DFT results

Calculations on Ga4P3N in P-43m with optB88-vdW yield a ΔE_mix vs. F-43m GaP and F-43m GaN of 152.9 meV per atom.